1. Ti2Zn3Sn (I4/mmm): r²SCAN magnetic moment per atom 0.0 μB per atom
2. MgNiFe2O6 (P-3m1): r2SCAN+U (remark: the magnetic order is undecided) magnetic moment per atom 0.0 μB per atom
3. Sn₁₂Fe₄Ca₃Sb (Ama2, #40): r²SCAN (remark: the magnetic order is undecided) magnetic moment per atom 0.1 μB per atom
4. GaCoBaN₂ (P1, #1): r²SCAN magnetic moment per atom 0.0 μB per atom